| Formula | Symmetry | System | Method | Remark | Result |
|---|---|---|---|---|---|
| W2S3Se | P3m1, no. 156 | point defect As_S (site 3 of 3), on 1 of 12 sublattice sites | GFN1-xTB (tight binding) | - | calculated widest gap in the density of states around E_F 0.669 eV; calculated gap between the highest occupied and lowest unoccupied levels 0.000 eV |
| TaNb2N3 | P-6m2 | (11-20) surface, 5.9 Å film | DFT-PBEsol | - | E_surf 3.24 J m-2 |
| GeTiO3 | R-3 | sheet, 1 layer | rev-vdW-DF2 | - | average nearest-neighbor distance 1.928 Å; vertical height h between the lowest and highest atoms 4.112 Å; unit-cell parameter a 5.006 Å |
| NiRuSi2 | P2_1, no. 4 | (100) face, 9.1 Å thin film | optB88-vdW | doubtful: it includes the strain energy of another functional's geometry | E_surf 2.57 J m-2 |
| α-MgCl2 | R-3m | neutral O interstitial, under +2% of biaxial strain in the (0001) plane, 36-atom cell | PBE+D3(BJ) | - | maximum atomic displacement in the host lattice 0.784 Å |
| NbW2 | Fmmm | (100) surface, 6.4 Å film | DFT-PBE | - | work function Φ 4.10 eV |
| Au2Ti | I4/mmm, no. 139 | point defect Zr_Ti, on 1 of 9 sublattice sites | DFT-PBEsol | - | energy of substitution -0.34 eV |
| Zr5HfN8 | R-3m, no. 166 | - | PET-MAD-S 1.6 (machine-learned potential) | - | V/N 13.5 Å³/atom |